DFT results

Crystal & Space group & System & Method & Remark & Result \\
\hline
Mg2Mo3O8 & P63mc & ion: O, by: vacancy, directions: 1 & r²SCAN+U (on a learned potential's structures, which DFT didn't relax again where its forces were small, with any size correction from that potential's own relaxations) & here with no correction for the supercell's size & diffusion barrier of oxygen vacancies along the easiest route 1.42 eV \\
Ga8Ti8O27S & P1 & - & DFT-HSE06 & - & total magnetic moment per atom 0.00 Bohr magnetons per atom \\
(110)-oriented FeIr$_2$Be surface & Fm-3m & - & DFT-r2SCAN & - & specific surface energy 2.72 J/m2 \\
CsScF4 & Pmmn & - & DFT-r2SCAN & - & density 3.94 g/cc; ΔE vs. competing phases -1 meV atom⁻¹; atomization energy per atom 5.27 eV/atom \\